Formula; Space group; System; Functional; Magnetic moment per atom [μB per atom]
NaFeP; P4/nmm; (100) slab, 11.3 Å film; DFT-PBEsol; 0.17
UFe2Si2; I4/mmm; (100) surface, 3.9 Å film; SOGGA; 0.00
Ta3TiRu2Rh2Co4Al4; Fmm2; -; SCAN+rVV10; 0.31
Pt3Ni4; Immm; (010) surface, 3.6 Å film; WC; 0.60
CrMo3C2N2; P3m1; (11-20) slab, 5.6 Å film; r2SCAN+rVV10; 0.24
Fe4RuCoAl6; Cmmm; -; r2SCAN+rVV10; 0.33
Mg4MnSTe4; I-4; (100) slab, 9.8 Å film; DFT-HSE06; 0.50
La2Cr2CSi2; I4/mmm; (100) slab, 4.0 Å film; DFT-PBEsol; 0.11